We ran QSGW on Na4SrBi2 in R-3m, no. 166 and found that its minimum direct band gap (QSGW) is 1.15 eV.

We ran QSGW on zinc-blende RuC and found that its minimum direct band gap (QSGW) is 1.34 eV.